| compound | symmetry | system | method | mass-weighted displacement ΔQ between the charge states (+1/0) [amu^½ Å] | largest displacement of an atom between the charge states (+1/0) [Å] |
|---|---|---|---|---|---|
| HfO2 | Pca21 | Ta on Hf's site, net spin 0 μB at charge +1 and 1 μB at charge 0 | r2SCAN meta-GGA | 1.52 | 0.12 |